We ran r2SCAN on a neutral vacancy on the Ga sublattice (site 2 of 3) in In₄Ga₃P₇ (space group Cm, #8) (periodic cell with 42 atoms) and found that its average displacement of first-nearest-neighbor atoms away from the defect site is -0.116 Å and its maximum host-atom displacement is 0.482 Å.
When Al on the Ga site (site 1 of 2) in In₂GaAs₃ (space group R3, #146) (substituted fraction x = 1/4) is calculated with HSE12, the calculated maximum gap around the Fermi energy is 0.921 eV and the calculated gap between the highest occupied and lowest unoccupied levels is 0.921 eV.
We ran PBEsol on a neutral vacancy on the Sr sublattice in SrMg₂Pd (space group Cmcm, #63) (32-atom supercell, referenced to the pure elements) and found that its energy of formation is 2.20 eV.
We ran PET-OMat-S (machine-learned potential) on Mg₅La₄Y (space group P4/mmm, #123) and found that its elastic tensor component C44 is 32.97 GPa and its ν_VRH is 0.295.
When the neutral Te self-interstitial in Zr₃SnTe₈ (space group P6₃mc, #186) (24-atom supercell, referenced to the pure elements) is calculated with r2SCAN, the energy of formation is 0.26 eV.
When the (010) surface of CuAlSTe (space group Cc) (7.9 Å film) is calculated with HSE03, the conduction band minimum below the vacuum level is 3.56 eV.
We ran HSE06 on Cu₂SiS₃ (space group Imm2, #44) and found that its unit-cell edge length a is 3.623 Å, its lattice constant b is 11.00 Å, its c-axis length is 5.365 Å, its calculated density is 3.906 g/cm³, its mean nearest-neighbour (NN) spacing is 2.184 Å and its minimum atomic pair distance r_min is 2.085 Å. When Cu2SiS3 (hexagonal (wurtzite), P63mc) is measured, the density is 3.81 g/cm³ (experimental, not X-ray).
We ran r2SCAN on a Fe₂Co₂Pd(1 1 0) slab (space group I4/mmm, #139) (d_slab = 7.9 Å) and found that its DOS within ~0.2 eV of E_F is 0.632 states/eV per atom, its DOS spin polarization near E_F is -55.13 % and its highest spin magnetic moment among all atomic sites is 3.067 Bohr magnetons.
We ran BEEF-vdW on Cu on the Sn site in La₂Sn₂O₇ pyrochlore (substituted fraction x = 1/8) and found that its M_tot per cell is 0.999 Bohr magnetons and its highest spin magnetic moment among all atomic sites is 0.367 Bohr magnetons.
We ran HSE06 on a Ca₂Ag(101̄0) slab (space group P6̄2m, #189) (d_slab = 7.1 Å) and found that its vacuum work function is 2.76 eV.
When Sr₃Zn₁₁ (space group Immm, #71) is calculated with MACE-MPA-0 (machine-learned potential), the bulk modulus B_0 is 43 GPa.
When YNi₂GeP (space group I4mm, #107) is calculated with r2SCAN, the DOS within ~0.4 eV of E_F is 0.491 states/eV per atom.
We ran r2SCAN on V₅Mn₆Si (space group Cmmm, #65) (remark: doubtful) and found that its magnetic moment is 0.42 μ_B/atom.
We ran r2SCAN+D3(BJ) on PdSeS (space group P3m1, #156) and found that its DOS within ~0.4 eV of E_F is 0.335 states/eV per atom and its ΔH_mix relative to PdSe₂ (P3̄m1) and PdS₂ (P3̄m1) is 5.109 meV atom⁻¹.
When the (010) surface of NbW3Mo8 (space group Cmmm) (9.4 Å film) is calculated with r2SCAN+SOC, the surface energy is 3.65 J m⁻².
We ran HSE06 on a neutral vacancy on the Sn sublattice in Zr₄NiSn (space group P4/mcc, #124) (24-atom supercell, referenced to the pure elements) (remark: doubtful: it includes the strain energy of another functional's geometry) and found that its energy of formation is 2.30 eV.